Calculated properties

Y<sub>4</sub>Ag<sub>3</sub>Au (P4/mmm), (001) slab, terminated by Ag over Y, Ag, Y and Au and, on the other side, terminated by Y over Ag, Y and Au
functional: r²SCAN
mean surface energy γ: 1.27 J m-2
mean direction-averaged surface stress (tensile positive): 0.7 N/m

CaCo<sub>2</sub>Si<sub>2</sub> (I4/mmm), (001) slab, terminated by Si over 2 Co and, on the other side, terminated by Ca over Si
functional: r²SCAN
mean surface energy γ: 1.42 J m-2
mean direction-averaged surface stress (tensile positive): 0.6 N/m